bare C54-TiSi2(001), (benzene)(1,3-cyclohexadiene)ruthenium adsorbed, 1.57 nm² cell, gas at 10 Pa by transition-state theory on optB88-vdW//r2SCAN+rVV10 (remark: not checked against measurements; the adsorbed molecule has a nearly broken bond; the slab has a lower form) → log10 of the equilibrium fractional coverage by the intact molecule, ignoring reactions (250 °C) 0.0
Si0.5Ge0.5(100) whose mixed Si-Ge dimers bear OH on Si and H on Ge, on alternating sides of the row, HfCl4 adsorbed on a full inhibitor layer of (dimethylamino)trimethylsilane (bound by SiMe3(NMe2) + H* → SiC3H9* + C2H7N; 3.3 per nm²), slab cell with a surface area of 1.22 nm² by transition-state theory on ωB97M-V//r2SCAN+rVV10 (remark: not checked against measurements; one random arrangement of the alloy; with estimated vibrations) → log10 of the rate constant of molecular desorption in s⁻¹ (150 °C) 12.9